First-principles data

r2SCAN+rVV10 predicts that copper indium diselenide (space group P-4m2) (at 300 K) has a 3rd-order/2nd-order force ratio in percent for thermal displacements with classical statistics of 22, a percentage share of four-phonon interactions in the scattering of heat-conducting phonons of 22 and an off-diagonal contribution to lattice thermal conductivity in percent of 1. HSE06 + SOC predicts that electrons in barium hexafluorohafnate (space group Cmme) has a Seebeck coefficient S at T = 300 K and doping concentration 1e+18 cm⁻³ of -590 μV K⁻¹, a Seebeck coefficient S at T = 300 K and doping concentration 1e+19 cm⁻³ of -393 μV K⁻¹, a Seebeck coefficient S at T = 300 K and doping concentration 1e+20 cm⁻³ of -212 μV K⁻¹ and a Seebeck coefficient S at T = 300 K and doping concentration 1e+21 cm⁻³ of -84 μV K⁻¹. r²SCAN gives L10 NiCu (at 300 K) a wavenumber below which vibrational modes carry 50% of the heat current of 153 cm^-1 and a wavenumber below which vibrational modes carry 90% of the heat current of 215 cm^-1. r²SCAN predicts that Sn2ClF3 (space group P2_13) has an average on-site force constant of Sn of 140 N/m, an average on-site force constant of Cl of 29 N/m and an average on-site force constant of F of 90 N/m. r²SCAN predicts that Ti2Ge3Si (space group Pmma) has an axial thermal expansivity (1/a)(da/dT) at 300 K of 9.6 ×10⁻⁶ K⁻¹, an axial thermal expansivity (1/b)(db/dT) at 300 K of 12.0 ×10⁻⁶ K⁻¹ and a c-axis CTE at 300 K of 10.8 ×10⁻⁶ K⁻¹. HSE06 + SOC gives holes in AlGeS (space group R-3m) a Seebeck coefficient S at T = 300 K and doping concentration 1e+18 cm⁻³ of 397 μV K⁻¹, a Seebeck coefficient S at T = 300 K and doping concentration 1e+19 cm⁻³ of 202 μV K⁻¹ and a Seebeck coefficient S at T = 300 K and doping concentration 1e+20 cm⁻³ of 54 μV K⁻¹. r2SCAN + SOC gives holes in Ca2WO5 (space group P2_1/c) (remark: The holes are so heavy that they may hop rather than move in bands, which the calculation assumes) a Seebeck coefficient S at T = 900 K and doping concentration 1e+18 cm⁻³ of 848 μV K⁻¹, a Seebeck coefficient S at T = 900 K and doping concentration 1e+19 cm⁻³ of 650 μV K⁻¹, a Seebeck coefficient S at T = 900 K and doping concentration 1e+20 cm⁻³ of 452 μV K⁻¹ and a Seebeck coefficient S at T = 900 K and doping concentration 1e+21 cm⁻³ of 257 μV K⁻¹. r2SCAN+rVV10 predicts that Cd(C2H6OS)2(SCN)2 (space group P-1) has a centroid of the N-projected phonon DOS of 538 cm^-1, a centroid of the H-projected phonon DOS of 1610 cm^-1, a centroid of the Cd-projected phonon DOS of 106 cm^-1, a centroid of the C-projected phonon DOS of 701 cm^-1, a centroid of the O-projected phonon DOS of 413 cm^-1 and a centroid of the S-projected phonon DOS of 315 cm^-1. r²SCAN predicts that Ca2Bi2O5 (space group P-1) has an εs of 21.1. HSE06 + SOC predicts that electrons in Cd2ZnO3 (space group Imm2) has a maximum power factor divided by relaxation time at 300 K of 1.7 ×10¹⁰ W/(m K² s), a maximum power factor divided by relaxation time at 600 K of 4.6 ×10¹⁰ W/(m K² s) and a maximum power factor divided by relaxation time at 900 K of 8.5 ×10¹⁰ W/(m K² s). r²SCAN predicts that Ca2Mg(PO4)2·2H2O (space group P-1) (at 600 K) has a grain-interior phonon thermal conductivity parallel to a at 100 nm grain size of 2.2 W m-1 K-1, a phonon thermal conductivity in the b direction inside one 100 nm grain of 2.4 W m-1 K-1 and a lattice thermal conductivity along the c axis within a single 100 nm grain of 1.8 W m-1 K-1. r2SCAN+rVV10 predicts that AgBiO2 (space group P2_1/m) (at 600 K) has a median mean free path Λ of thermal energy carriers of 19 nm, a median group velocity of heat-carrying phonons of 1.9 km/s and a median lifetime of the phonons responsible for heat conduction of 9.4 ps.